We ran r2SCAN on an In atom (with a share of the trapped electrons; neighbours O at 2.21, 2.22, 2.22 and 2.25 Å; H at 1.97 Å; nearest metal In at 2.87 Å; 1.97 Å from the defect) at an O vacancy holding one H (charge -1; as H on metal; the missing O was bonded to 2 In and 1 Zn; nearest metals In at 2.0 Å, In at 2.1 Å, Zn at 2.4 Å, Ga at 2.8 Å and Ga at 2.9 Å) in InGaZnO4 (amorphous) (remark: a learned potential made the glass; metals trap two of the electrons, and in HSE06 such forms are almost never as stable as charge +1) and found that its increase in s-electron count within the atomic sphere relative to the same atom without the defect is 0.05. We ran r2SCAN on a Ga atom (with a share of the trapped electrons; neighbours O at 1.84, 1.90 and 1.90 Å; nearest metal Ga at 2.34 Å; 2.94 Å from the defect) at interstitial H (charge -1; as a hydroxyl; nearest metals Ga at 2.4 Å, Zn at 2.5 Å, Zn at 2.6 Å, Zn at 2.7 Å and Ga at 2.9 Å) in amorphous oxide with a metal composition of In:Ga:Zn = 1:3:6 (remark: a learned potential made the glass; metals trap two of the electrons, and in HSE06 such forms are almost never as stable as charge +1; includes a lasting rearrangement of the glass) and found that its increase in s-electron count within the atomic sphere relative to the same atom without the defect is 0.11.